First-principles data

Within revPBE+D3(BJ), neutral antisite Al on the As sublattice in Al₃As₂Sb (space group I-4m2) (supercell size: 30 atoms, reference: pure elements) (remark: doubtful: it includes the strain energy of another functional's geometry) is found to have a formation enthalpy of 3.5 eV.
Within PET-OMat-S (machine-learned potential), a neutral S vacancy (next to 3 W) in WVS4 (space group P-6m2) (24-atom cell, from the pure elements) (remark: doubtful: it includes the strain energy of another functional's geometry) is found to have a formation enthalpy of 2.9 eV.
Within r²SCAN, a neutral H interstitial in Cd2SSe (space group R-3m) (28-atom cell, from the pure elements) is found to have a formation enthalpy of 0.9 eV.
A neutral S vacancy in HgZnSSe (space group R3m) (28-atom cell, from the pure elements) was studied in GGA-PBE, where its formation enthalpy equals 1.3 eV.
Within GGA-PBEsol, a neutral N vacancy (site 1 of 2) in Ti₄CN₃ (space group R-3m) (supercell size: 32 atoms, reference: pure elements) is found to have a formation enthalpy of 2.9 eV.
A neutral B vacancy (site 1 of 2) in CoNiB₂ (space group Amm2) (supercell size: 24 atoms, reference: pure elements) was studied in GGA-PBE, where its formation enthalpy equals 0.6 eV.
A neutral La vacancy in LaTeCl (space group Pnma) (supercell size: 24 atoms, reference: pure elements) was studied in GGA-PBEsol, where its formation enthalpy equals 6.8 eV.
Neutral antisite Se on the S sublattice (site 2 of 3) in Pt₃TeS₃Se₂ (space group Cm) (supercell size: 27 atoms, reference: pure elements) was studied in PBE+D3(BJ), where its formation enthalpy equals 0.1 eV.
A neutral Ag vacancy in Ta₂AgAl₅ (space group P4/mmm) (supercell size: 32 atoms, reference: pure elements) was studied in SevenNet-l3i5 (machine-learned potential), where its formation enthalpy equals 0.4 eV.
Within LDA, a neutral Nb-on-W antisite (site 1 of 3) in NbW3Se8 (space group Pmm2) (24-atom cell, from the pure elements) (remark: doubtful: it includes the strain energy of another functional's geometry) is found to have a formation enthalpy of -0.9 eV.
Within r²SCAN, a neutral Al vacancy (site 2 of 2) in Al₂S₃ (space group Cc) (30-atom simulation cell, S-rich chemical potentials) is found to have a formation enthalpy of 2.5 eV.
Within GGA-PBEsol, neutral antisite Pt on the Pd sublattice in Pt₃PdGeSi₃ (space group Pm) (supercell size: 32 atoms, reference: pure elements) is found to have a formation enthalpy of -0.1 eV.
Neutral antisite Ta on the Mo sublattice in TaMoS₄ (space group P-6m2) (supercell size: 24 atoms, reference: pure elements) was studied in SevenNet-l3i5 (machine-learned potential) (remark: doubtful: it includes the strain energy of another functional's geometry), where its formation enthalpy equals -0.5 eV.
Within GGA-PBE, a neutral native Ge interstitial in TiPtGe (space group I-4m2) (biaxial ε_∥ = +0.8%, (001) plane in the ordered lattice's basis, cell size 24 atoms, μ_i at pure-element values) (remark: doubtful: it includes the strain energy of another functional's geometry) is found to have a formation enthalpy of 2.8 eV.
Within PET-MAD-S 1.6 (machine-learned potential), neutral antisite Li on the Ge sublattice in LiB₄Ge (space group Pmmm) (supercell size: 24 atoms, reference: pure elements) is found to have a formation enthalpy of -2.1 eV.
Within optB88-vdW, a neutral Se interstitial in WVSe2Te2 (space group P-6m2) (24-atom cell, from the pure elements) (remark: doubtful: it includes the strain energy of another functional's geometry) is found to have a formation enthalpy of 1.7 eV.
Within PBE+D3(BJ), a neutral Te vacancy (next to 3 Bi) in BiSbSeTe2 (space group R3m) (35-atom cell, from the pure elements) is found to have a formation enthalpy of 1.6 eV.
A neutral Zn vacancy (site 1 of 3) in Zn₃TeO₆ (space group R3) (supercell size: 40 atoms, reference: pure elements) was studied in MACE-MPA-0 (machine-learned potential), where its formation enthalpy equals 4.5 eV.
Within vdW-DF-cx, a neutral N vacancy (next to 2 Hf and 4 Zr) in Hf₃Zr₂N₅ (space group C2/m) (supercell size: 30 atoms, reference: pure elements) (remark: doubtful: it includes the strain energy of another functional's geometry) is found to have a formation enthalpy of 4.1 eV.
Neutral antisite Si on the Ge sublattice in WMoGeSi₃ (space group P4mm) (supercell size: 24 atoms, reference: pure elements) was studied in LDA, where its formation enthalpy equals -0.6 eV.
Within rev-vdW-DF2, neutral antisite Mo on the Te sublattice in MoSeTe (space group P-6m2) (supercell size: 24 atoms, reference: pure elements) is found to have a formation enthalpy of 3.9 eV.
Within vdW-DF-cx, neutral antisite Nb on the W sublattice in NbWS₄ (space group P-6m2) (supercell size: 24 atoms, reference: pure elements) (remark: doubtful: it includes the strain energy of another functional's geometry) is found to have a formation enthalpy of -0.8 eV.
Within MACE-MPA-0 (machine-learned potential), a neutral O vacancy (site 1 of 2) in BaSnO3 (space group Cmmm) (under -1.2% of biaxial strain in the (110) plane, 30-atom cell, from the pure elements) is found to have a formation enthalpy of 4.0 eV.
A neutral Ta vacancy (site 1 of 3) in ZrTa₅C₆ (space group P-3m1) (supercell size: 48 atoms, reference: pure elements) was studied in r2SCAN+D3(BJ), where its formation enthalpy equals 5.7 eV.
Within MACE-MPA-0 (machine-learned potential), neutral antisite In on the Te sublattice in NaCl-type InTe (32-atom simulation cell, In-rich chemical potentials) is found to have a formation enthalpy of 0.0 eV.
A neutral N vacancy in TaN (space group P-62m) (36-atom simulation cell, Ta-rich chemical potentials) was studied in PET-OMAD-S (machine-learned potential), where its formation enthalpy equals 0.4 eV.
Within WC, a neutral Au-on-Pd antisite in PdAuAg6 (space group P4/mmm) (32-atom cell, from the pure elements) (remark: doubtful: it includes the strain energy of another functional's geometry) is found to have a formation enthalpy of 0.0 eV.
A neutral Ga vacancy (site 1 of 8) in Ga8Se5S3 (space group P3m1) (48-atom cell, from the pure elements) was studied in r2SCAN+D3(BJ), where its formation enthalpy equals 3.6 eV.
A neutral Te vacancy (site 2 of 6) in Bi₃SbTe₆ (space group Cm) (supercell size: 30 atoms, reference: pure elements) was studied in SevenNet-0+D3(BJ) (machine-learned potential), where its formation enthalpy equals 1.3 eV.
Within GGA-PBE, a neutral Hf vacancy (site 3 of 3) in Hf₃Zr₂C₂N₃ (space group Cm) (supercell size: 30 atoms, reference: pure elements) is found to have a formation enthalpy of 4.4 eV.
Within GGA-PBEsol, a neutral Si vacancy in SnSiGe₂ (space group P-4m2) (supercell size: 32 atoms, reference: pure elements) (remark: doubtful) is found to have a formation enthalpy of 2.1 eV.
Within r²SCAN, a neutral Al vacancy in YAl₂ (space group Fd-3m) (24-atom simulation cell, Al-rich chemical potentials) is found to have a formation enthalpy of 2.3 eV.